[DFT (PBEsol)] monoclinic intermetallic TaNbBi2 [#7]: average Bi-site bond length (6 nearest neighbors) = 2.855 Å